1. α-cristobalite SiO2(101) with 4.9 single silanols per nm², band of the Si-O stretch of OH bonded to Si (mixed with the motion of the slab's own bonds; bend of OH bonded to Si; the higher in wavenumber of 2 such; 6 modes per cell) at the reacting site after the step Hf-O-H* + ZrCl4 → Hf-O-ZrCl3* + HCl (earlier: HfCl4 binds at O-H and loses Cl as HCl, then H2O replaces the grafted group's Cl with OH, releasing HCl (three times)), 1.6 nm² cell: r2SCAN+rVV10 (remark: the product may have lower forms) d$_{avg}$ of the bonds involved in the stretching mode 1.619 Å, bond-projected interatomic force constant in Cartesian coordinates 28.2 eV/Å², contribution of the assigned motion to the band 58 %